First-principles data

NbMoN2 (space group P-3m1), In substituting for Mo, 1 in 8 by DFT-PBEsol => a-axis length 2.936 Å, lattice constant c 11.05 Å, ⟨dNN⟩ (dopant site, 6-fold coordination) 2.318 Å, per-atom volume change ΔV/V0 1.661 %
MnKS₂ (space group C2/c) by DFT-PBE => a-axis length 7.116 Å, b lattice parameter 11.46 Å, lattice constant c 5.248 Å, density 2.645 g/cm3, average nearest-neighbour interatomic distance 2.473 Å, lattice angle β of the conventional cell 111.9 deg